[r2SCAN] Zr2TaWC4 in P2/m, neutral carbon vacancy (next to 1 Ta, 2 W and 3 Zr), 32-atom cell: density of states within about 0.4 eV of the Fermi energy = 0.254 states/eV per atom
[vdW-DF-cx] YLuNBi in P4/nmm: density of states within about 0.4 eV of the Fermi energy = 0.131 states/eV per atom
[rVV10] Pt5Se8Te2 in P-3m1: density of states within about 0.4 eV of the Fermi energy = 0.343 states/eV per atom
[PBEsol] Ta3VB4 in Cm: density of states within about 0.4 eV of the Fermi energy = 0.260 states/eV per atom, enthalpy of mixing ΔH_mix from the Cmcm end members TaB and VB = 35.31 meV/atom
[HSE06] In4GaAlSb6 in Pmm2, phosphorus substitutional on antimony (site 1 of 6), 1 in 12 (remark: doubtful): density of states within about 0.4 eV of the Fermi energy = 0.303 states/eV per atom
[SOGGA] U2N2Te in I4/mmm, S substituting for N, 1 in 10: density of states within about 0.4 eV of the Fermi energy = 1.664 states/eV per atom, spin polarisation of the electronic states near the Fermi level = 88.49 %, total spin magnetic moment of the cell = 20.97 μ_B, largest local spin magnetic moment μ_spin = 2.060 μ_B
[HSE06] AgCu6In in P-6m2, neutral carbon interstitial defect, 24-atom cell: density of states within about 0.4 eV of the Fermi energy = 0.207 states/eV per atom
[r2SCAN] Mg2NiAu4 in I4/mmm, neutral nickel vacancy, 28-atom cell: density of states within about 0.4 eV of the Fermi energy = 0.372 states/eV per atom
[PBEsol] Hf10MoGe5 in Amm2, far pair: density of states within about 0.4 eV of the Fermi energy = 0.680 states/eV per atom
[HSE03] Pd2Ge in P31m: density of states within about 0.4 eV of the Fermi energy = 0.206 states/eV per atom
[HSE06] Sc2Zn3Al in P6_3/mmc: density of states within about 0.4 eV of the Fermi energy = 0.562 states/eV per atom
[HSE06] Ca5Ge3 in I4/mcm, antimony substitutional on germanium (8-fold site), 1 in 12: density of states within about 0.4 eV of the Fermi energy = 0.172 states/eV per atom
[PBEsol] Sr2RhPtN in P4/mmm, arsenic substitutional on nitrogen, 1 in 6: density of states within about 0.4 eV of the Fermi energy = 0.436 states/eV per atom
[OFR2] BaPt2Ga2 in I4/mmm, neutral platinum antisite on the gallium site, 25-atom cell: density of states within about 0.4 eV of the Fermi energy = 0.519 states/eV per atom
[HSE06] BaRuPtO6 in P312 (remark: doubtful: the run may have ended in a false, metastable or unconverged electronic or spin state): density of states within about 0.4 eV of the Fermi energy = 0.228 states/eV per atom, spin polarisation of the electronic states near the Fermi level = 96.54 %
[r2SCAN] ZrTi2TaN in P4/mmm: density of states within about 0.4 eV of the Fermi energy = 0.693 states/eV per atom